Calculated properties

With N12-SX, we obtain for the (10-10) surface of InGa3Al2N6 in P31m (4.8 Å film) a calculated E$_{g}$ of 2.70 eV.